First-principles data

[r2SCANh] rhombohedral BiFeO3 in R3c: maximum atomic magnetic moment μ_max = 3.88 μB, magnetization = 0.00 T, magnetic energy difference ΔE = E_other − E_FM (lowest-energy other order) = -219 meV per magnetic atom; vs measured: ordered moment = 3.7 μB (perovskite, for Fe, neutron diffraction); BiFeO3 (rhombohedral R3c): saturation magnetisation = 0.0149 T (film, 298 K, weak ferromagnetism, maximum field 30 kOe, substrate contribution subtracted, magnetic hysteresis loop)
[the study of adsorption in HSE06+D4 (starting from r2SCAN's structures)] MgPd5Te in P4/mmm, (001) surface: energy change on carbon adsorption using the HSE06 hybrid functional with Grimme's D4 dispersion = 1.59 eV, HSE06-D4 adsorption energy of CH3 = 1.05 eV, ΔΔE_ads(C − CH3) with the D4-corrected HSE06 hybrid functional = 0.54 eV
[DFT-r2SCAN] CdAlSbSe in I212121: calculated band-gap energy = 1.04 eV
[DFT-r2SCAN] Ag16Cu8TcP7Se32 in P1: average volume per atom = 22.9 Å^3/atom